Calculated properties

trigonal Co<sub>2</sub>CrTi<sub>3</sub> (P-3m1, trigonal), non-spin-polarized | r2SCAN+rVV10 | calculated density: 6.72 g cm⁻³ | atomisation energy per atom: 4.94 eV per atom | total DOS at the Fermi energy: 0.37 per eV per atom
Y5Ir3 (P63/mcm), (0001) surface | RPBE | N adsorption energy (RPBE): -1.20 eV
orthorhombic Ga<sub>3</sub>ZrY (Cmcm, orthorhombic) | r²SCAN | shear modulus: 69 GPa | modulus of elasticity in tension: 166 GPa
monoclinic ZrSi<sub>2</sub>O<sub>6</sub> (C2/c, monoclinic), (1 1 0)-oriented surface | DD-RSH-CAM, as a correction to r2SCAN (remark: about 1.4 eV more on a face of like energy) | depth of the valence band maximum below the vacuum level from DD-RSH-CAM: 9.65 eV | DD-RSH-CAM electron affinity: 0.47 eV